Simulation summary

Y5LuN6 (C2/m); PET-MAD-S 1.6 (machine-learned potential) (remark: without LO-TO splitting); highest-frequency Γ mode without LO–TO splitting 567 cm-1
cubic calcium ferrate(IV) (No. 221), fixed SrFeO3 cell; DFT-PBEsol; wavenumber of the lowest-lying optical phonon at the Brillouin zone centre (negative if imaginary) 63.74 cm-1
Sr2Ag2MgO2Se2 (No. 139); MACE-MPA-0+D3(BJ) (machine-learned potential); Hill shear modulus 41.95 GPa; polycrystalline Young's modulus (Hill) 104.9 GPa; elastic stiffness coefficient c11 140.8 GPa; elastic stiffness coefficient c12 61.36 GPa; elastic stiffness coefficient c13 39.18 GPa; elastic stiffness coefficient c33 91.04 GPa
B2NP (No. 115); DFT-HSE06; calculated Eg^dir 1.438 eV
LiMgSb (No. 186); PET-OMat-S (machine-learned potential); bulk modulus B0 30 GPa
W2Mo2Si7Ge (I4mm), at 1.5 GPa; DFT-PBEsol; mean atomic volume 13 Å³ per atom
AuAg2Zn (No. 123), fixed AuCu2Zn cell; rMS-RPBEl; calculated bandgap energy 0.0 eV
Mo2RuNi (No. 47); DFT (LDA); formation energy from the elements 0.0 eV per atom
Nb6TaAl (No. 65); DFT-r2SCAN; crystal density 8.963 g cm⁻³; mean nearest-neighbour distance 2.826 Å; a 6.609 Å; b lattice parameter 9.270 Å; cell parameter along the c axis 4.629 Å; average of the 8 shortest interatomic distances from the Ta site 2.822 Å
CdHgS2 (No. 160); DFT-r2SCAN; mean atomic volume 26 Å³ per atom
Ta3Co2Cu (No. 164); DFT (LDA); DOS within ~0.2 eV of EF 0.810 states/eV per atom
BaSrAg2Sb2 (P-3m1); DFT-r2SCAN; bulk modulus B0 45 GPa
Ti2Pt2GeSi (No. 160), -1.5% [0001] uniaxial strain; DFT-HSE06; calculated bandgap energy 1.6 eV
wolframite-type indium orthovanadate, -1.5% biaxial strain parallel to (001); AM05; calculated bandgap energy 1.7 eV
HfPd4Au (F-43m); DFT-PBEsol; DOS within ~0.2 eV of EF 0.413 states/eV per atom; Hill shear modulus 72.39 GPa; polycrystalline Young's modulus (Hill) 193.3 GPa; elastic stiffness coefficient c11 271.8 GPa; elastic stiffness coefficient c12 156.7 GPa; elastic stiffness coefficient c44 84.36 GPa
low-pressure magnesium boronitride, +0.75% biaxial strain parallel to (0001); MS1; energy relative to the unstrained structure 0.756 meV per atom; mean biaxial stress (tension positive) 1.633 GPa
CsHgBrCl2 (P21/m); DFT-r2SCAN; calculated bandgap energy 3.3 eV
CdZn3S2Se2 (No. 38), fixed MgZn3S2Se2 cell; evGW0@PBEsol; calculated Eg^dir 2.365 eV
rhombohedral barium metatitanate (No. 160); DFT-HSE06; wavenumber of the lowest-lying optical phonon at the Brillouin zone centre (negative if imaginary) 166.6 cm-1
La3PS2 (No. 71); DFT-HSE06; formation energy from the elements -2.2 eV per atom
Y2B3C (No. 44); DFT-r2SCAN; DOS within ~0.2 eV of EF 0.222 states/eV per atom
Mg2Zn3SSe4 (No. 160); DFT-r2SCAN (remark: without LO-TO splitting); highest-frequency Γ mode without LO–TO splitting 338 cm-1
W2ReS5Te (No. 8); DFT (LDA) (remark: doubtful: it includes the strain energy of another functional's geometry); formation energy from the elements -0.7 eV per atom
Ti2AuB2 (No. 65); PET-OMAD-S (machine-learned potential) (remark: without LO-TO splitting); highest-frequency Γ mode without LO–TO splitting 815 cm-1